Simulation summary

[HSE06 ΔSCF] a-SiO2/a-InGaZnO4 stack, In atom (bonded to 5 O at 2.09 to 2.17 Å and 1 F at 2.21 Å; bonded to the added F; 4.4 Å into the amorphous InGaZnO4 from the interface) at an O vacancy with added H and F (charge +2; 2.9 Å into the amorphous InGaZnO4 from the interface) in a stack (remark: atoms' shifts narrowly missed their lab check; one small model of the interface; includes a wider rearrangement of the stack): core-level In 3d binding-energy shift (relative to the same atom without the defect) = 0.60 eV